DFT results

Crystal & Case & Theory & Remark & Result \\
\hline
hydroxyl-terminated monoclinic HfO2 (-111) (terminal OH: 2.3 nm⁻², bridging OH: 2.3 nm⁻², H2O: 2.3 nm⁻²) & surface O atom (bonded to 3 Hf, and to O of the adsorbate; 1.7 Å below the adsorbate-free surface's top heavy atom) beside adsorbed atomic O, adsorbed at an areal density of 0.76/nm² & HSE06 ΔSCF on r²SCAN+rVV10 geometries & its lab check passed, but had no case like this; less sure, as electrons probably drifted into a level that the hole pulls down & binding energy Eb of the oxygen 1s level with respect to the vacuum level of the surface without adsorbates (calibrated to one measured line) 537.26 eV; O 1s binding energy shift relative to the substrate peak 2.54 eV \\
amorphous SiO2 with 4.1 OH per nm² & surface O atom (bonded to Si, and to B of the adsorbate; 0.5 Å below the adsorbate-free surface's top heavy atom; one of 2 alike) beside the adsorbed product of the step O-H* + O-B(OH)2* → (O)2B(OH)* + H2O (earlier: BCl3 binds at O-H and loses Cl as HCl, then H2O replaces the grafted group's Cl with OH, releasing HCl (twice)), coverage 0.69 per nm² & PBEsol ΔSCF on r²SCAN+rVV10 geometries & its lab check passed, but had no case like this; one small patch, and a learned potential made the glass; the surface is metastable, as it has a lower form; the product may have lower forms & binding energy Eb of the oxygen 1s level with respect to the vacuum level of the surface without adsorbates (calibrated to one measured line) 538.57 eV; O 1s binding energy shift relative to the substrate peak 0.41 eV \\
bixbyite-phase In2O3(111) after hydroxylation, with 3.4 OH/nm² in bridging positions & surface O atom (bonded to 2 In, and to Hf of the adsorbate; 0.8 Å below the adsorbate-free surface's top heavy atom) beside reacted HfCl4 (split into Cl3Hf (on In and O) and Cl (on In)), adsorbed at an areal density of 0.56/nm² & HSE06 ΔSCF on r²SCAN+rVV10 geometries & its lab check passed, but had no case like this; other products may be lower & binding energy Eb of the oxygen 1s level with respect to the vacuum level of the surface without adsorbates (calibrated to one measured line) 534.33 eV; O 1s binding energy shift relative to the substrate peak 0.50 eV \\
a-Ta2O5 (4.7 OH/nm²) & surface O atom (bonded to 2 H and Ta; donating an H bond to O; 2.3 Å below the adsorbate-free surface's top heavy atom) beside the adsorbed product of the step O-Zr(C5H5)(NMe2)2* + H2O → O-Zr(C5H5)(NMe2)(OH)* + HNMe2 (earlier: ZrCp(NMe2)3 binds at O-H and loses NMe2 as HNMe2), adsorbed at an areal density of 0.79/nm² & r²SCAN ΔSCF on r²SCAN+rVV10 geometries & its lab check passed, but had no case like this; one small patch, and a learned potential made the glass; the surface is metastable, as it has a lower form; the product may have lower forms & binding energy Eb of the oxygen 1s level with respect to the vacuum level of the surface without adsorbates (calibrated to one measured line) 538.81 eV; O 1s binding energy shift relative to the substrate peak 3.58 eV; O 1s XPS shift due to initial-state effects, measured from the substrate's own peak 1.56 eV; final-state contribution to the O 1s core-level shift relative to the substrate peak 2.02 eV \\
clean Ru(0001) & O atom (bonded to C, and to Ru of the surface) of intact adsorbed Ru(acac)3, adsorbed at an areal density of 0.63/nm² & PBEsol ΔSCF on r²SCAN+rVV10 geometries & its lab check passed, but had no case like this; partly dissociated, with a bond stretched by over 18% & O 1s binding energy (referenced to the Fermi level, calibrated to one measured line) 530.75 eV \\
pristine am-Al2O3 surface & O atom (bonded to H and C, and to Al of the surface) of intact adsorbed MeOH, adsorbed at an areal density of 0.90/nm² & PBEsol ΔSCF on r²SCAN+rVV10 geometries & one small patch, and a learned potential made the glass; at best metastable, as a reacted form is lower & binding energy Eb of the oxygen 1s level with respect to the vacuum level of the surface without adsorbates (calibrated to one measured line) 540.97 eV; O 1s binding energy shift relative to the substrate peak 4.08 eV \\
clean Mo(110) & O atom (bonded to C and Si) of intact adsorbed (3-aminopropyl)triethoxysilane, adsorbed at an areal density of 0.65/nm² & RPBE ΔSCF on r²SCAN+rVV10 geometries & its lab check passed, but had no case like this; the hole is probably overscreened in this small cell; a charge-transfer final state, so the main line may lie higher & O 1s binding energy (referenced to the Fermi level, calibrated to one measured line) 532.92 eV \\
wurtzite ZnO(10-10) fluorinated to 11.9 F/nm² & O atom (bonded to H and C; donating an H bond to O) of intact adsorbed hexafluoroacetylacetone (enol), adsorbed at an areal density of 0.75/nm² & HSE06 ΔSCF on r²SCAN+rVV10 geometries & its lab check passed, but had no case like this; the surface is metastable, as it has a lower form; at best metastable, as a reacted form is lower; a bond of the surface opens; less sure, as electrons probably drifted into a level that the hole pulls down & binding energy Eb of the oxygen 1s level with respect to the vacuum level of the surface without adsorbates (calibrated to one measured line) 541.05 eV; O 1s binding energy shift relative to the substrate peak 3.81 eV \\
hydroxylated anatase TiO2(001) at a terminal OH coverage of 4.7 nm⁻² & surface O atom (bonded to Ti, and to Si of the adsorbate; 0.4 Å above the adsorbate-free surface's top heavy atom) beside reacted SiH2I2 (split into H2ISi (on O) and I (on Ti)), adsorbed at an areal density of 0.78/nm² & HSE06 ΔSCF on r²SCAN+rVV10 geometries & its lab check passed, but had no case like this; the real surface's full reconstruction is left out; other products may be lower & binding energy Eb of the oxygen 1s level with respect to the vacuum level of the surface without adsorbates (calibrated to one measured line) 536.08 eV; O 1s binding energy shift relative to the substrate peak 0.33 eV \\
hydroxylated hexagonal La2O3(0001), with 10.0 OH per nm² & O atom (bonded to H and C, and to La of the surface; donating an H bond to O) of intact adsorbed acetylacetone (enol), coverage 0.83 per nm² & HSE06 ΔSCF on r²SCAN+rVV10 geometries & its lab check passed, but had no case like this; one of several forms of this termination; the surface is metastable, as it has a lower form; at best metastable, as a reacted form is lower; a bond of the surface opens; a little less sure, as it converged slowly & binding energy Eb of the oxygen 1s level with respect to the vacuum level of the surface without adsorbates (calibrated to one measured line) 535.62 eV \\
Y2O3(111) (bixbyite, fluorinated, bridging F at 3.1 nm⁻²) & surface O atom (bonded to H and 3 Y; 0.6 Å below the adsorbate-free surface's top heavy atom) beside reacted acetylacetone (enol) (split into C5H7O2 (on Y) and H (on O)), adsorbed at an areal density of 0.52/nm² & r²SCAN ΔSCF on r²SCAN+rVV10 geometries & its lab check passed, but had no case like this; other products may be lower & binding energy Eb of the oxygen 1s level with respect to the vacuum level of the surface without adsorbates (calibrated to one measured line) 536.43 eV; O 1s binding energy shift relative to the substrate peak 2.46 eV; O 1s XPS shift due to initial-state effects, measured from the substrate's own peak 1.28 eV; final-state contribution to the O 1s core-level shift relative to the substrate peak 1.18 eV \\
clean Cu(111) & O atom (bonded to C; O-C 1.16 Å; one of 3 alike) of intact adsorbed Ni(CO)4, adsorbed at an areal density of 1.14/nm² & PBEsol ΔSCF on r²SCAN+rVV10 geometries & its lab check passed, but had no case like this & O 1s binding energy (referenced to the Fermi level, calibrated to one measured line) 531.90 eV \\
a-InGaZnO4 (6.9 OH/nm²) & surface O atom (bonded to Ga, and to Si of the adsorbate; 0.9 Å below the adsorbate-free surface's top heavy atom) beside the adsorbed product of the step O-Si(OEt)3* + H2O → O-Si(OH)(OEt)2* + EtOH (earlier: Si(OEt)4 binds at O-H and loses OEt as EtOH), adsorbed at an areal density of 0.86/nm² & HSE06 ΔSCF on r²SCAN+rVV10 geometries & its lab check passed, but had no case like this; one small patch, and a learned potential made the glass; the surface is metastable, as it has a lower form; the product may have lower forms & binding energy Eb of the oxygen 1s level with respect to the vacuum level of the surface without adsorbates (calibrated to one measured line) 535.36 eV; O 1s binding energy shift relative to the substrate peak 0.82 eV \\